Simulation summary

1. reaction Ru(chd)(CO)3* → Ru(cyclo[CH2CHCHCHCHCH])(CO)3* + H* on Ru(0001) precovered with 7.5 H per nm², 1.59 nm² cell, chd: 1,3-cyclohexadiene: harmonic transition-state theory on optB88-vdW//rev-vdW-DF2 (remark: the same calculation in rev-vdW-DF2 missed its lab check on clean surfaces' barriers; may be too fast, as any rise to the separated fragments isn't counted) log10 k$_{f}$(200 °C) in s⁻¹ 9.3, log10 k$_{f}$(300 °C) in s⁻¹ 10.2, log10 k$_{f}$(400 °C) in s⁻¹ 10.9, log10 of the reactive uptake coefficient at 300 °C, excluding site blocking by the layer 0.0
2. CH$_{2}$OH(ads) → HCHO(ads) + H(ads) on the Ir(211) surface: harmonic transition-state theory on r2SCAN+rVV10//rev-vdW-DF2 (remark: the same calculation in rev-vdW-DF2 missed its lab check on barriers) log10 k$_{f}$(200 °C) in s⁻¹ 7.7, log10 k$_{f}$(300 °C) in s⁻¹ 8.5, log10 k$_{f}$(400 °C) in s⁻¹ 9.2, log10 of the reverse reaction rate per site in s⁻¹ at unit coverages and 300 °C 2.8
3. Si(CH$_{3}$)$_{3}$(OC(CH$_{3}$)(CHC(CH$_{3}$)(O)))* → Si(CH$_{3}$)$_{2}$(OC(CH$_{3}$)(CHC(CH$_{3}$)(O)))* + CH$_{3}$* on the Mo(110) surface: harmonic transition-state theory on r2SCAN+rVV10//rev-vdW-DF2 (remark: the same calculation in rev-vdW-DF2 missed its lab check on barriers; it probably has a faster way to split; only an estimate, as no saddle converged) log10 k$_{f}$(200 °C) in s⁻¹ 8.7, log10 k$_{f}$(300 °C) in s⁻¹ 9.3, log10 k$_{f}$(400 °C) in s⁻¹ 9.7, log10 of the reverse reaction rate per site in s⁻¹ at unit coverages and 300 °C 2.1, reactive sticking coefficient at 300 °C (log10) 0.0
4. BH$_{2}$Cl(ads) → BH$_{2}$(ads) + Cl(ads) on the Rh(211) surface: harmonic transition-state theory on optB88-vdW//rev-vdW-DF2 (remark: the same calculation in rev-vdW-DF2 missed its lab check on barriers) log10 k$_{f}$(200 °C) in s⁻¹ 10.6, log10 k$_{f}$(300 °C) in s⁻¹ 11.0, log10 k$_{f}$(400 °C) in s⁻¹ 11.3, log10 of the reverse reaction rate per site in s⁻¹ at unit coverages and 300 °C 4.0, reactive sticking coefficient at 300 °C (log10) 0.0
5. CH$_{2}$C(C)CCH* → CH$_{2}$CC* + CHC* step on ruthenium/silicon-terminated CsCl-type RuSi(110): harmonic transition-state theory on r2SCAN+rVV10//rev-vdW-DF2 (remark: the same calculation in rev-vdW-DF2 missed its lab check on barriers) log10 k$_{f}$(200 °C) in s⁻¹ 0.9, log10 k$_{f}$(300 °C) in s⁻¹ 3.3, log10 k$_{f}$(400 °C) in s⁻¹ 4.9, log10 of the reverse reaction rate per site in s⁻¹ at unit coverages and 300 °C 2.7
6. *SiF$_{3}$CH$_{3}$ → *SiF$_{2}$CH$_{3}$ + *F on C54-TiSi$_{2}$(111) (Si-terminated): harmonic transition-state theory on optB88-vdW//rev-vdW-DF2 (remark: the same calculation in rev-vdW-DF2 missed its lab check on barriers) log10 k$_{f}$(200 °C) in s⁻¹ 1.5, log10 k$_{f}$(300 °C) in s⁻¹ 3.3, log10 k$_{f}$(400 °C) in s⁻¹ 4.5, log10 of the reverse reaction rate per site in s⁻¹ at unit coverages and 300 °C 5.4, reactive sticking coefficient at 300 °C (log10) -9.4